DFT results

DFT-PBEsol run on ordered In₀.₂₅Ga₀.₇₅(100) surface [I4/mmm], slab thickness = 6.1 Å finished: calculated band gap E_g = 0.00 eV
MACE-MPA-0 (machine-learned potential) run on Ir₂Si [Pnma], substitutional manganese on the silicon site, site fraction 1/8 finished: substitution energy = 1.28 eV